Calculated properties

Q: What does ωB97M-V//ωB97X-D3(BJ) give for the gas-phase dissociation SiMe3(SMe)⁺ → SiMe3 + SMe⁺ (rearranged) (remark: not checked against measurements)?
A: The dissociation energy D_0 is 3.45 eV.

Task: estimate the LDA result for NaCl-type MgO with 1 Zn substituted for Mg per 16 formula units (stress-free, space group Im-3m, pseudocubic axes a ≤ b ≤ c, single domain at 0 K and fixed strain) (remark: the same calculation in r2SCAN+rVV10 missed its lab check; r2SCAN+rVV10 misses the rise in permittivity seen in real (Be,Mg)O films).
Answer: mean static relative permittivity 9.97, static dielectric constant along a 9.97, static dielectric constant along b 9.97 and static ε_r along c 9.97

Q: What does HSE06 ΔSCF on r2SCAN+rVV10 geometries give for a surface Al atom (bonded to 4 O and F; 6.3 Å below the adsorbate-free surface's top heavy atom) beside intact adsorbed MgCp2 on Al2O3 (amorphous, 7.2 surface F per nm²) (at a coverage of 0.90/nm²) (remark: its lab check passed, but had no case like this; one small patch, and a learned potential made the glass; the surface is metastable, as it has a lower form; partly dissociated, with a bond stretched by over 18%; its calibration, in a metal, may not carry over; a bond of the surface opens)?
A: The Al 2p3/2 core ionization energy (relative to the vacuum level of the surface with no adsorbate, calibrated using one experimental peak) is 80.73 eV.

Q: What does HSE06 ΔSCF on r2SCAN+rVV10 geometries give for a surface In atom (bonded to 5 O, and to Cl of the adsorbate; 0.9 Å below the adsorbate-free surface's top heavy atom; one of 2 alike) beside reacted Cl2 (split into Cl (on O) and Cl (on In)) on bare (111) slab of bixbyite-phase In2O3 (at a coverage of 0.56/nm²) (remark: its lab check passed, but had no case like this; its calibration, in a metal, may not carry over; other products may be lower)?
A: The In 3d5/2 core ionization energy (relative to the vacuum level of the surface with no adsorbate, calibrated using one experimental peak) is 449.62 eV.

Task: estimate the transition-state theory on PBEsol result for a Pd adatom on Rh(110) (remark: the same calculation in r2SCAN+rVV10 missed its lab check on barriers; the prefactor is assumed, and may be tenfold off).
Answer: rate constant k_ex(25 °C) per path for exchange with a surface atom 9e-07 s⁻¹, rate constant k_ex(100 °C) per path for exchange with a surface atom 0.0043 s⁻¹, rate constant k_ex(250 °C) per path for exchange with a surface atom 68 s⁻¹ and rate constant k_ex(400 °C) per path for exchange with a surface atom 14000 s⁻¹

Q: What does r2SCAN on r2SCAN+rVV10 geometries give for a Sb atom (in C4H11N2Sb; bonded to 2 N, and to O of the surface) of the adsorbed product of the step O-Sb(NMe2)2* + H → O-Sb(NMe2)(NMeCH2)* + H2 (earlier: Sb(NMe2)3 binds at O-H and loses NMe2 as HNMe2) on α-cristobalite SiO2(101) with 4.9 single silanols per nm² (coverage 0.61 per nm²) (remark: the product may have lower forms)?
A: The initial-state Bader charge of Sb (no core hole) is 1.68 e and the ground-state spin moment on the antimony atom is 0.06 Bohr magnetons.

Task: estimate the HSE06 result for the Ga_Ge–S_Ge complex in germanium-I (total magnetization (μB): 0 for q = +1, 1 for q = 0) (remark: depends on the cell's size; such barriers missed their lab check, and real ones can be far lower).
Answer: Marcus barrier height for electron trapping at the defect with charge +1 0.22 eV, classical thermal barrier for hole capture from the 1D configuration-coordinate model, starting charge state 0 1.41 eV and Marcus activation energy for hole capture by the defect in charge state 0 2.24 eV

Q: What does r2SCAN on HSE06 geometries give for the Ga_Al–V_N complex in wurtzite aluminum nitride (charge +2, spin 1/2, about Cs symmetry, nucleus: Al with 4 N at 1.87 to 1.91 Å, 3.02 Å from the atom with the most spin, mean of 2 alike)?
A: The Voronoi atomic spin population ρ is 0.004 electrons.